Simulation summary

## SiH (space group P-3m1), free-standing 2D crystal, thickness of 4 layers
r2SCAN+D3(BJ) results
electron affinity χ: 3.0 eV

## ordered ZnSe0.4Te0.6(11-20) (space group R3m), 6.3 Å thick
GGA-PBE results
electron affinity χ: 3.6 eV

## BiSbSe2Te (space group R3m), sheet, 3 layers
DFT-LDA results
electron affinity χ: 5.1 eV

## SnGeSb2Te5 (space group Cm), (010) surface, 12.4 Å film
GGA-PBE results
electron affinity χ: 4.0 eV

## In2BAs3(100) (space group Imm2), 9.8 Å thick
PW91 results
electron affinity χ: 4.0 eV

## BiSbSeTe2, neutral Se vacancy in a sheet, 35 atoms per supercell
GGA-PBEsol results
electron affinity χ: 4.2 eV

## hexagonal GaTe (space group P63/mmc), free-standing 2D crystal, thickness of 3 layers
PBE+D4 results
electron affinity χ: 4.2 eV

## ordered ZnS0.5Se0.5(11-20) (space group R3m), 7.8 Å thick
PBE0@PBE results
electron affinity χ: 3.0 eV